Simulation summary

At the DFT-r2SCAN level, layered perovskite Ca2Nb2O7 (space group P21, #4) shows an elastic constant (C46) of -0.2 GPa.
At the PBEsol+U level, LiEuPSe4 (space group Ama2, #40) shows an elastic constant (C11) of 61.6 GPa, an elastic constant (C12) of 18.6 GPa, an elastic constant (C13) of 19.3 GPa, an elastic constant (C22) of 53.2 GPa, an elastic constant (C23) of 17.0 GPa and an elastic constant (C33) of 35.0 GPa.
According to DFT-r2SCAN, chalcopyrite AgAlSe2 has an elastic constant (C11) of 78.3 GPa, an elastic constant (C12) of 51.2 GPa, an elastic constant (C13) of 51.7 GPa, an elastic constant (C33) of 69.2 GPa, an elastic constant (C44) of 21.4 GPa and an elastic constant (C66) of 26.5 GPa.
At the r2SCAN+rVV10 and r2SCAN level, Y5AgSe8 (space group F-43m, #216) shows an elastic constant (C11) of 68.7 GPa, an elastic constant (C12) of 52.3 GPa and an elastic constant (C44) of 19.6 GPa.
At the DFT-r2SCAN level, Ba4In6O13 (space group Iba2, #45) shows an elastic constant (C11) of 191 GPa, an elastic constant (C12) of 90.0 GPa, an elastic constant (C13) of 63.8 GPa, an elastic constant (C22) of 169 GPa, an elastic constant (C23) of 83.8 GPa and an elastic constant (C33) of 195 GPa.
At the DFT-r2SCAN level, Cd2OS (space group Cmc21, #36) shows an elastic constant (C11) of 129 GPa, an elastic constant (C12) of 62.4 GPa, an elastic constant (C13) of 61.4 GPa, an elastic constant (C22) of 135 GPa, an elastic constant (C23) of 76.4 GPa and an elastic constant (C33) of 83.9 GPa.
At the r2SCAN+U and HSE06 level, Be3Mn4Ge3O12S (space group P-43n, #218) shows an elastic constant (C11) of 153 GPa, an elastic constant (C12) of 91.1 GPa and an elastic constant (C44) of 48.0 GPa.
At the r2SCAN+U and HSE06 level, LiMnP3O9 (space group P212121) shows an elastic constant (C44) of 23.6 GPa, an elastic constant (C55) of 39.8 GPa and an elastic constant (C66) of 49.9 GPa.
At the r2SCAN+rVV10 and r2SCAN level, Sr2ZnSb2 (space group Cmc21) shows an elastic constant (C44) of 18.0 GPa, an elastic constant (C55) of 30.1 GPa and an elastic constant (C66) of 35.0 GPa.
According to DFT-r2SCAN, Cu2GeO3 (space group Cc, #9) has an elastic constant (C46) of -17.0 GPa.
At the r2SCAN+U and HSE06 level, PbNi(SeO3)2 (space group Cmc21, #36) shows an elastic constant (C11) of 160 GPa, an elastic constant (C12) of 54.0 GPa, an elastic constant (C13) of 44.8 GPa, an elastic constant (C22) of 127 GPa, an elastic constant (C23) of 41.1 GPa and an elastic constant (C33) of 77.9 GPa.
According to r2SCAN+U and HSE06, BaNiF4 (space group Cmc21, #36) has an elastic constant (C44) of 21.4 GPa, an elastic constant (C55) of 45.1 GPa and an elastic constant (C66) of 29.9 GPa.